Simulation summary

[r²SCAN] Sr2Ir2GaSi (P4mm), on the lattice of Sr2Ir2GaGe: ρλ along the c-axis = 21.89 10⁻¹⁶ Ω m²
[MACE-MPA-0 (machine-learned potential)] Mg4Bi2O (I4/mmm): cell volume per atom = 20 Å^3/atom
[r²SCAN] rhombohedral potassium metaniobate: lowest Γ-point phonon frequency excluding acoustic modes (imaginary reported as negative) = 185.2 cm⁻¹, ⟨ε∞⟩ = 4.875, directionally averaged long-wavelength refractive index = 2.208, birefringence Δn (ne − no) = -0.098 [measured: KNbO3 (Amm2): electronic permittivity 4.69, refractive index 2.2 (single crystal, at 633 nm); KNbO3 (orthorhombic, Amm2): size of the birefringence 0.1789 (single crystal, at 532 nm)]
[r2SCAN-L] ZrNbRuC (P-6m2): DOS within ~0.2 eV of EF = 0.638 states/eV per atom
[r2SCAN+D3(BJ)] PdNO2Cl6 (Cmmm), at 1.5 GPa: cell volume per atom = 20 Å^3/atom
[PET-MAD-S 1.6 (machine-learned potential)] Zr2Cu2GeSiSb2 (P-4m2): elastic stiffness constant C44 = 40.00 GPa, Poisson's ratio (Hill) = 0.302, longitudinal wave velocity of the polycrystalline aggregate = 4.839 km s⁻¹, transverse acoustic velocity vT in polycrystalline form = 2.577 km s⁻¹, Debye characteristic temperature from elastic data = 324.1 K
[LDA] GaB2N2P (I-4m2): hole eff. mass (directional harmonic avg.) = 0.342 m₀
[MACE-MPA-0 (machine-learned potential)] CaLaPdAg (Amm2): bulk modulus K = 49 GPa
[PBEsol] Mg2CdZnO4 (R-3m): shear modulus (VRH average) = 74.64 GPa, Young's modulus E in the Hill approximation = 193.8 GPa, elastic stiffness constant C11 = 269.1 GPa, elastic stiffness constant C12 = 106.6 GPa, elastic stiffness constant C13 = 98.10 GPa
[PBEsol] cooperite (platinous sulfide), -3% biaxial strain in the (100) plane: computed energy band gap = 0.5 eV [measured: unstrained PtS (P42/mmc): optical gap 0.8 eV (300 K, direct)]
[PBEsol] Ruddlesden-Popper Ba2ZrO4: lowest Γ-point phonon frequency excluding acoustic modes (imaginary reported as negative) = 78.02 cm⁻¹, ⟨ε∞⟩ = 4.563, directionally averaged long-wavelength refractive index = 2.136, birefringence Δn (ne − no) = 0.037
[PBEsol] VWGe2Si2 (P4mm): bulk modulus K = 185 GPa
[r²SCAN] MgCu2SiSeTe3 (Cm), +1.5% biaxial strain in the (001) plane: computed energy band gap = 1.0 eV
[rVV10] Cu2HOCl (P4mm): cell volume per atom = 14 Å^3/atom
[WC] BaSrPtI (P2_1/m) (remark: doubtful: it includes the strain energy of another functional's geometry): enthalpy of formation = -1.2 eV per atom
[PBEsol] ZnHgSeTe (P3m1), -1.5% biaxial strain in the (001) plane: strain energy = 3.472 meV atom⁻¹, average in-plane normal stress (+ tensile, − compressive) = -1.333 GPa
[r²SCAN] AuPt (P-6m2): density = 16.14 g/cm3, mean nearest-neighbour (NN) spacing = 2.707 Å, a = 4.148 Å, unit cell dimension c = 2.707 Å, mean bond length between the Pt site and its 8 nearest neighbours = 2.740 Å
[r2SCAN+D4] tetragonal barium dioxide (I4/mmm), +1.5% uniaxial strain along [110]: strain energy = 1.284 meV atom⁻¹, σ_uniaxial (tensile > 0) = 1.920 GPa
[DD-RSH-CAM] strontiofluorite (strontium difluoride), +3% shear strain between [001] and [110]: computed smallest valence-to-conduction band gap at the same k-point = 12.97 eV
[PBEsol] yttrium oxytelluride (Y2O2Te) (P-3m1): lowest Γ-point phonon frequency excluding acoustic modes (imaginary reported as negative) = 114.3 cm⁻¹
[PET-MAD-S 1.6 (machine-learned potential)] Li2GaF5 (P4/mmm) (remark: doubtful: the cell is unstable against strain in DFT): elastic stiffness constant C11 = 73.38 GPa, elastic stiffness constant C12 = 4.29 GPa, elastic stiffness constant C13 = 7.87 GPa, elastic stiffness constant C33 = 170.7 GPa, elastic stiffness constant C44 = -83.38 GPa
[vdW-DF3-opt1] dinickel germanide (Ni2Ge) (P6_3/mmc), -0.5% biaxial strain in the (11-20) plane: DOS within ~0.2 eV of EF = 0.602 states/eV per atom
[HSE03] Hf2AlC (R3m), on the lattice of Hf2GaC: DOS within ~0.2 eV of EF = 0.211 states/eV per atom, average electron speed at the Fermi level = 6.777 10⁵ m/s
[PET-OMAD-S (machine-learned potential)] MgHg2Zn2Se5 (I-4m2): bulk modulus K = 54 GPa